With r2SCAN+rVV10, we obtain for orthorhombic HfTi$_{2}$Fe$_{6}$Si$_{3}$ (Immm) a heat of formation of -0.47 eV per atom.
With r2SCAN, we obtain for tetragonal Ba$_{2}$ScZr$_{2}$N$_{3}$ (P4/nmm) a heat of formation of -1.33 eV per atom.
Experimentally, MgS (Fm-3m) has a formation enthalpy of -346 kJ/mol (298.15 K). Calculations on B1 MgS with r2SCAN yield a heat of formation of -1.68 eV per atom.
Calculations on triclinic BeGa$_{19}$Nb$_{4}$PO$_{40}$ (P1) with r2SCAN yield a heat of formation of -2.21 eV per atom.
With r2SCAN, we obtain for hexagonal Mg$_{2}$RhTe$_{3}$ (P6$_{3}$/mmc) a heat of formation of -0.67 eV per atom.
With r2SCAN+rVV10, we obtain for CsSi3P2 (Fdd2) a heat of formation of -0.33 eV per atom.
With PBEsol, we obtain for trigonal PbHg$_{2}$Sc$_{3}$Hf$_{3}$N$_{5}$ (P3m1) a heat of formation of -1.49 eV per atom.
Calculations on rhombohedral PdTi$_{8}$As$_{4}$Te$_{8}$ (R$\bar{3}$m) with r2SCAN yield a heat of formation of -0.88 eV per atom.